Computed values

(V_O + H) near the interface of amorphous SiO₂ with overlying orthorhombic HfO₂(100), 0.3 Å into the orthorhombic HfO2 from interface 1 by DFT-r2SCAN (remark: one site in one model; the passivant doesn't stay bonded at the defect; its depth differs with its charge; this method missed its lab check) → O–H interatomic distance, q = +3 0.969 Å, harmonic O-H stretch frequency at charge +3 3686 cm⁻¹, anharmonic O–H stretching frequency, charge state +3 3499 cm⁻¹, harmonic O–D stretching frequency, charge state +3 2684 cm⁻¹, anharmonically corrected O-D stretch wavenumber for charge state +3 2584 cm⁻¹
amorphous indium gallium zinc oxide with an atomic ratio of In:Ga:Zn = 2:1:3, O atom (bonded to 3 In and 1 Zn; 3.37 Å from the defect) at interstitial H (charge -1; as H on metal; nearest metals Zn at 1.7 Å, Ga at 1.8 Å, In at 2.6 Å, Ga at 3.0 Å and Zn at 3.0 Å) by LAK on r2SCAN geometries (remark: such values missed their lab check; a learned potential made the glass; usually not the lowest form at this charge; the sign means little, as η is near 1) → ¹⁷O quadrupolar coupling constant C_Q -1.96 MHz
an O dangling bond (backed by two Al) near the interface of amorphous Al2O3 on monolayer WSe2, 1.3 Å into the amorphous Al2O3 from interface 1, total charge 0, reaction: O-H + H′2 → O-H′ + HH′ by r2SCAN+rVV10 (remark: one path at one site in one model; only H's modes are counted; not checked against measurements) → zero-point vibrational energy (ZPVE) correction to the forward barrier height, with H -0.111 eV, zero-point energy of the transition state minus that of the reactant state, with deuterium -0.079 eV, zero-point energy correction to the reverse barrier for hydrogen -0.111 eV, zero-point correction to the reverse barrier with deuterium -0.078 eV, zero-point energy contribution to ΔE of reaction, with hydrogen 0.000 eV, reaction-energy shift from zero-point motion for ²H 0.000 eV
reaction H2O2* → 2 OH* on Ir(111) precovered with 1.9 hfac per nm², 1.61 nm² cell, hfac: hexafluoroacetylacetonate by rev-vdW-DF2 (remark: this method missed its lab check on clean surfaces' barriers; the saddle has no imaginary mode on a rigid slab; the saddle is mainly another motion than the bond's breaking; the clean surface's cell may differ in width) → ETS(covered) − ETS(clean), both relative to the gas phase -0.29 eV
sandwich of non-crystalline SiO₂ between TiN(001) slabs (oxygen content raised by 1.7 atoms per nm²), N atom (bonded to 1 Si at 1.72 Å and 5 Ti at 2.16 to 2.66 Å; 3.0 Å from the defect's centre; 0.5 Å outside the electrode's outer plane) at an N vacancy (in the electrode's outer plane) in a stack by LAK ΔSCF on r2SCAN geometries (remark: atoms' shifts narrowly missed their lab check; one small model of the interface) → N 1s BE (vs. EF, calibrated to one measured line) 397.55 eV, N 1s core-level shift relative to the mean binding energy inside the defect-free electrode 0.38 eV
orthorhombic ZrSi₂ [Cmcm], cleavage fracture on (100) planes, C49 structure, axes c < a < b, a cut that shares one atomic plane's atoms between the two sides, with 1 Zr and 1 Si per cell outermost on one side and 1 Zr and 3 Si per cell on the other by DFT-r2SCAN (remark: this cut was chosen for its relaxed work, and a flat one may break fewer bonds) → number of broken bonds per unit area 36.7 per nm²
amorphous In₂O₃ (a-In₂O₃), O atom (bonded to 4 In; 3.75 Å from the defect) at an O vacancy (charge 0; the missing O was bonded to 3 In; nearest metals In at 1.8 Å, In at 2.0 Å, In at 2.6 Å, In at 3.5 Å and In at 3.8 Å) by LAK on r2SCAN geometries (remark: such values missed their lab check; a learned potential made the glass; the structure isn't a minimum in HSE06) → ¹⁷O quadrupolar coupling constant C_Q 3.42 MHz
near-interface Ga vacancy in a pseudomorphic Al₀.₅Ga₀.₅N/GaN(0001) heterostructure, 1.6 Å into the GaN from interface 2, the N face, (000-1), of GaN against Al0.5Ga0.5N, at a site bonded to 4 N by DFT-HSE06 (remark: one site in one model; the defect moves or rebonds away from this site; this method missed its lab check) → isotropic N-14 hyperfine coupling constant of the atom with the largest spin density, charge state +2 55.4 MHz
the gas-phase protolysis ScH2Br + H2 → ScH3 + HBr by CCSD(T)//ωB97X-D3(BJ) (remark: the same calculation in ωB97M-V missed its lab check on transition metals' reaction enthalpies) → ΔH_rxn at 298 K 225.1 kJ/mol
ionization of [Sn(C₆H₅N₃)(H₂O)₃]²⁺ in water to H⁺ and the conjugate base [Sn(C₆H₅N₃)(OH)(H₂O)₂]⁺, ligand, in any protonation state: benzotriazole by LC-ωPBE-D3(BJ)/SMD//B3LYP-D4 with no outer waters and a literature proton hydration energy (remark: the same calculation in ωB97M-V/SMD missed its lab check; the method's mean absolute error on like measurements is 4.1 log units) → pKa value at 25 °C 2.9
HfBr₄* + SiCl₃* → HfBr₃* + SiBrCl₃* on the Si-terminated HfSi(210) surface, Miller indices referred to axes b < c < a by RPBE//rev-vdW-DF2 (remark: this method puts whole depositions too far uphill) → reaction energy E_rxn, non-interacting separate adsorbates 1.68 eV
Si₂Cl₆(ads) → SiCl₂SiCl₃(ads) + Cl(ads) on NbSi₂(101̄2) (Si termination, Si precoverage 13.7 nm⁻²), 1.53 nm² cell by RPBE//rev-vdW-DF2 (remark: the layer has a lower arrangement that the search missed) → Ea,app (from the gas-phase reactant) 0.93 eV
hydroxylated m-ZrO₂(1̄11) with 4.5 bridging OH/nm², band of the bend of OH bonded to Hf and two Zr (the higher in wavenumber of 2 such; one mode per cell) at the reacting site after the step O-H* + O-HfCl3* → (O)2HfCl2* + HCl (earlier: HfCl4 binds at O-H and loses Cl as HCl), 1.3 nm² cell by r2SCAN+rVV10 (remark: such values missed their lab check in r2SCAN+rVV10; the product may have lower forms) → harmonic wavenumber 882 cm⁻¹, harmonic vibrational frequency upon H-to-D isotopic substitution 650 cm⁻¹
aqueous equilibrium [Ce(H2O)8]³⁺ + C2F3O2⁻ ⇌ [Ce(C2F3O2)(H2O)8]²⁺, ligand, in any protonation state: trifluoroacetate by r2SCAN-D4/SMD//B3LYP-D4 with no outer waters (remark: the same calculation in ωB97M-V/SMD missed its lab check; the method's mean absolute error on like measurements is 10.1 log units; Ce's f orbital was held fixed, which can move it by several kJ/mol) → decadic logarithm of the complexation constant at 25 °C 3.5
the reaction Al(CH3CH(CH2)CH3)3I* → Al(CH3CH(CH2)CH3)2I* + CH3CH(CH2)CH3* on Al-terminated D023-ZrAl3(110) by harmonic transition-state theory on r2SCAN+rVV10//rev-vdW-DF2 (remark: the same calculation in rev-vdW-DF2 missed its lab check on barriers; an earlier saddle may be higher; the saddle is mainly another motion than the bond's breaking) → log₁₀(k_−1/s⁻¹), reverse step, per site with θ = 1 for each reacting adsorbate, T = 300 °C 0.4
cyclo[C(CHCH₃)CHCHCHCH]* → cyclo[C(CHCH₂)CHCHCHCH]* + H* on the Ni/Si-terminated NiSi(010) surface (axes b < a < c) by harmonic transition-state theory on r2SCAN+rVV10//rev-vdW-DF2 (remark: the same calculation in rev-vdW-DF2 missed its lab check on barriers) → log₁₀ of the forward rate constant kf (s⁻¹) at 200 °C -0.6, log₁₀ of the forward rate constant kf (s⁻¹) at 300 °C 1.8, log₁₀ of the forward rate constant kf (s⁻¹) at 400 °C 3.4, log₁₀(k_−1/s⁻¹), reverse step, per site with θ = 1 for each reacting adsorbate, T = 300 °C 0.7, reactive sticking coefficient at 300 °C (log10) 0.0
amorphous SiO2 on amorphous InGaZnO4, Ga atom (bonded to 5 O at 1.87 to 2.07 Å; bonded to the added O; 2.9 Å into the amorphous InGaZnO4 from the interface) at interstitial O (charge -2; 4.4 Å into the amorphous InGaZnO4 from the interface) in a stack by DFT-HSE06 (remark: one small model of the interface; atoms move off their sites) → IAO partial charge on Ga in the ground state 0.97 e
gas-phase protolysis Ti(CH3)2Cp2 + CH3OH → Ti(CH3O)(CH3)2Cp + CpH by PBE0-D3(BJ)//ωB97X-D3(BJ) (remark: the same calculation in ωB97M-V missed its lab check on activation energies; part of the path wasn't followed, so the barrier may be higher) → Δ‡H at 298 K (singlet PES, referenced to separated reactants) 70.4 kJ/mol
rutile GeO2 [P42/mnm], Zn on Ge's site, charge 0, spin 1, about Cs symmetry, nucleus: O with 2 Ge at 1.87 to 1.91 Å and 1 Zn at 1.97 Å, 3.07 Å from the atom with the most spin by DFT-HSE06 → isotropic ¹⁷O HFCC -22.5 MHz, electron–nuclear dipolar coupling constant T for ¹⁷O (A∥ = A_iso + 2T) -28.3 MHz, e²qQ/h for ¹⁷O 10.5 MHz, asymmetry parameter η 0.49, Voronoi spin population of the atom 0.344 electrons, s-projected spin magnetization within the atom's PAW sphere 0.008 electrons
oxygen vacancy with incorporated nitrogen near the interface between amorphous Hf₀.₅Zr₀.₅O₂ and the amorphous SiO₂ beneath it, 1.2 Å into the amorphous Hf0.5Zr0.5O2 from interface 1 by HISS (remark: one site in one model; shallow levels aren't counted; the passivant doesn't stay bonded at the defect; the defect moves or rebonds away from this site; includes a wider rearrangement of the stack; a more oxidized form may be more stable) → preferred charge state for a Fermi level at the valence band top of amorphous Hf₀.₅Zr₀.₅O₂ 5 e, q at EF = E_CBM of amorphous Hf₀.₅Zr₀.₅O₂ -1 e
amorphous Ga-Zn mixed oxide with a molar Ga-to-Zn ratio of 1:5, O atom (bonded to 2 Ga and 1 Zn; 3.27 Å from the defect) at interstitial H (charge +1; as a hydroxyl; nearest metals Zn at 2.4 Å, Zn at 2.4 Å, Zn at 2.5 Å, Zn at 2.5 Å and Zn at 2.7 Å) by LAK on r2SCAN geometries (remark: such values missed their lab check; a learned potential made the glass) → ¹⁷O quadrupolar coupling constant C_Q 4.26 MHz
fluorinated m-HfO₂(1̄11) with 18.3 F/nm², reaction Hf(OiPr)4* → Hf vacancy + Hf(OiPr)4(g) at a top Hf atom (originally bonded to 6 F; already out on the surface, 6.3 Å from its lattice site), in a rebuilt form of the surface, 1.31 nm² cell by r2SCAN+rVV10 (remark: not checked against measurements; includes a rearrangement of the surface; the surface has many rebuilt forms, and lower ones may exist; the surface is metastable, as it has a lower form) → energy to desorb the etch product 4.26 eV
SiH2Cl2 adsorbed on Ru/Si-terminated CsCl-type RuSi(110) precovered with 6.2 CO per nm², 0.97 nm² cell by rev-vdW-DF2 → shortest interfacial Si–Ru bond, adsorbate Si to surface Ru 2.44 Å, shortest interfacial H–Ru bond, adsorbate H to surface Ru 1.70 Å, adsorbate Cl–Si bond length 2.08 Å, adsorbate Si–H bond length 1.73 Å
Fe ad-cluster of 4 atoms on Ag(111), lowest heaped or upright form by r2SCAN+rVV10 → d_min(Fe-Fe) in the cluster 2.32 Å, nearest-neighbour distance to surface Ag 2.66 Å, cluster net charge from Bader analysis 0.72 e, ms of the cluster (Hirshfeld, net) 13.0 μB, adhesion energy of the cluster to the support, without cluster relaxation energy (positive = attractive) 4.97 eV